First-principles data

gas-phase dissociation VH(OEt)3 → V(OEt)3 + H / PBE0-D3(BJ)//ωB97X-D3(BJ) (remark: not checked against measurements) / bond dissociation energy at 0 K 2.07 eV
gas-phase dissociation CoCp(CO)(NCMe) → CoCp(NCMe) + CO, NCMe: acetonitrile / ωB97M-V//ωB97X-D3(BJ) (remark: not checked against measurements; the double hybrid and the other functionals disagree; a ground state's spin is unsure) / bond dissociation energy at 0 K 0.74 eV